Ge(100)-(2×1), with one OH and one H on each dimer, and every OH on the same side of the row, recoil ejection of H from the surface, kick along the outward normal to the H atom, which has 1 H-Ge bond to the surface and lies 0.66 Å below the highest atom, 1.28 nm² cell at 0 K, one trajectory after a recoil of 3.303 eV; r2SCAN molecular dynamics; ΔE_pot(t = 2.27 fs): 1.02 eV; ΔE_pot(t = 5.27 fs): 2.27 eV; ΔE_pot(t = 9.77 fs): 2.79 eV; ΔE_pot(t = 16.11 fs): 3.01 eV
bare amorphous HfO2, recoil ejection of Hf from the surface, kick along the outward normal to the Hf atom, which has 5 Hf-O bonds to the surface and lies 1.85 Å below the highest atom, 1.19 nm² cell at 0 K, one trajectory after a recoil of 19.41 eV; r2SCAN molecular dynamics (remark: may be off, as the trajectory didn't conserve energy well; a learned potential made the glass); ΔE_pot(t = 13.03 fs): 1.94 eV; ΔE_pot(t = 23.82 fs): 4.35 eV; ΔE_pot(t = 38.51 fs): 7.14 eV; ΔE_pot(t = 54.97 fs): 9.01 eV; ΔE_pot(t = 72.49 fs): 10.88 eV; ΔE_pot(t = 98.27 fs): 11.04 eV
Si(111), with one H on each top Si atom, after 7.8 exchanges per nm² of H for F, one impact of a neutral 25 eV Ar atom, incident along the normal, on a line that passes 1.72 Å from F 1.6 Å above the top and 1.72 Å from Si at the top, slab at 0 K, depths below the host's highest atom, negative above it; r2SCAN molecular dynamics (remark: one trajectory, not a mean); ΔE_pot(t = 295.6 fs): 14.07 eV; ΔE_pot(t = 379.6 fs): 12.51 eV
reconstructed bare β-Si3N4(0001), one impact of a neutral 5 eV Cl atom, θ = 0° from the surface normal, impact parameter b = 1.78 Å (N, depth 0.8 Å) and 0.46 Å (Si, depth 1.9 Å), T_slab = 0 K, depth = 0 at the topmost host atom, negative above; r2SCAN molecular dynamics (remark: the total energy wasn't well conserved; one trajectory, not a mean); ΔE_pot(t = 80.2 fs): 1.01 eV; ΔE_pot(t = 97.5 fs): -0.26 eV; ΔE_pot(t = 115 fs): -0.62 eV; ΔE_pot(t = 136.6 fs): -0.45 eV; ΔE_pot(t = 189.9 fs): -0.05 eV; ΔE_pot(t = 232 fs): 0.25 eV
bare amorphous InGaZnO4, recoil ejection of Zn from the surface, kick along the outward normal to the Zn atom, which has 3 Zn-O bonds to the surface and lies 1.55 Å below the highest atom, 1.16 nm² cell at 0 K, one trajectory after a recoil of 11.84 eV; r2SCAN molecular dynamics (remark: a learned potential made the glass); ΔE_pot(t = 8.98 fs): 0.61 eV; ΔE_pot(t = 18.62 fs): 1.83 eV; ΔE_pot(t = 27.28 fs): 3.09 eV; ΔE_pot(t = 38.97 fs): 4.80 eV; ΔE_pot(t = 52.67 fs): 6.52 eV; ΔE_pot(t = 68.83 fs): 7.38 eV
Ru(0001), with a quarter layer of O in hcp hollows (2×2), recoil ejection of Ru from the surface, kick along the outward normal to the Ru atom, which has 9 Ru-Ru bonds to the surface and lies 1.23 Å below the highest atom, 1.01 nm² cell at 0 K, one trajectory after a recoil of 8.108 eV; r2SCAN molecular dynamics; ΔE_pot(t = 14.69 fs): 1.10 eV; ΔE_pot(t = 27.32 fs): 1.96 eV; ΔE_pot(t = 43.9 fs): 3.22 eV; ΔE_pot(t = 61.88 fs): 4.57 eV; ΔE_pot(t = 82.88 fs): 5.81 eV; ΔE_pot(t = 109.87 fs): 6.60 eV
surface obtained by adding 1.4 Cl atoms per nm² to the bare (100) face of TiN, recoil ejection of TiCl from the surface, single 8.739 eV recoil event, entire TiCl fragment knocked perpendicularly away from the surface, initially held by 5 Ti–N bonds with its Ti atom 2.35 Å lower than the highest atom, lateral cell area 0.71 nm², 0 K; r2SCAN molecular dynamics; ΔE_pot(t = 153.86 fs): 7.73 eV; ΔE_pot(t = 201.58 fs): 7.54 eV
α-quartz SiO2(0001) with a geminal silanol density of 9.7 nm⁻², one impact of a neutral 50 eV Ar atom, incident along the normal, aimed at a point 0.1 Å from the highest Si atom, on a line that passes 1.36 Å from O at the top and 1.42 Å from O 0.2 Å below the top, slab at 0 K, depths below the host's highest atom, negative above it; r2SCAN molecular dynamics (remark: the total energy wasn't well conserved; one trajectory, not a mean); ΔE_pot(t = 0.8 fs): -0.01 eV; ΔE_pot(t = 5 fs): 0.20 eV; ΔE_pot(t = 9.2 fs): 1.86 eV; ΔE_pot(t = 13.5 fs): 8.40 eV; ΔE_pot(t = 19 fs): 20.58 eV; ΔE_pot(t = 21.1 fs): 22.91 eV